DFT results

* La₃RuSi₃ [#12]: r2SCAN (remark: the crystal is unstable) energy to precipitate solid elemental La -0.14 eV per La atom